DFT results

Fr₅CuO₂Te (P4/mmm, no. 123), -3% (110) biaxial strain, out-of-plane dimension fixed | r²SCAN | strain-induced change in total energy: 11.07 meV per atom | mean in-plane stress (negative in compression): -1.603 GPa
MnP-type nickel germanide, -3% [010] uniaxial strain | GGA-PBEsol (remark: doubtful) | strain-induced change in total energy: 2.372 meV per atom
tetradymite-type Bi₂Te₂Se, +3% [11̄00] uniaxial strain | PET-OMat-S+D3(BJ) (machine-learned potential) | strain-induced change in total energy: 3.911 meV per atom | longitudinal stress in uniaxial tension (+) or compression (−): 1.363 GPa
Mg2SiO4 (P-3m1), +2.4% uniaxial strain along [11-20] | vdW-DF2 | strain-induced change in total energy: 2.088 meV per atom | longitudinal stress in uniaxial tension (+) or compression (−): 2.630 GPa